First-principles data

Crystal; System; Functional; Remark; net charge on the attacked Ge by Bader partitioning [e]; Partial charge (Bader) on the leaving Ge [e]; QTAIM charge of the molecule's attacking H atom [e]; AIM charge on the hydrogen atom being transferred [e]
amorphous GeSe; reaction Ge-Ge + H2 → Ge-H + H-Ge of one molecule with one Ge-Ge bond, at one 2.65 Å bond picked for a low transition state, with the attacked Ge bonded to 2 Se and 2 Ge, and the leaving Ge to 2 Se and 2 Ge at angles of 92°, 114° and 116° to the bond, at the transition state; r²SCAN+rVV10; a learned potential made the glass; 0.51; 0.68; 0.03; -0.11